First-principles data

Pd (001)/NaTaO3 (120)
functional: r2SCAN+rVV10 with HSE06 band edges
electron barrier: 0.85 eV